First-principles data

Calculations on hcp xenon with r2SCAN+rVV10 yield a B0 of 4 GPa. In experiments on Xe (fcc, Fm-3m), the bulk modulus is 3.6 GPa (low temperature).